Calculated properties

At the HSE06 (relaxed in HSE06) + transition-state theory with r2SCAN prefactors level, amorphous InGaZnO$_{4}$ with an O vacancy, quenched at a rate of 3 K/ps (site average) (remark: a learned potential made the glass; not checked against measurements) shows a log10(k/s⁻¹) for the lowest-barrier vacancy jump at 100 °C, q = +2 of 3.7, a log10(k/s⁻¹) for the lowest-barrier vacancy jump at 250 °C, q = +2 of 6.4 and a log10(k/s⁻¹) for the lowest-barrier vacancy jump at 400 °C, q = +2 of 7.8.